Simulation summary

At the r2SCAN+rVV10 level, InAlO3 (space group R3c, #161) shows a magnetic moment of 0.0 μB/atom.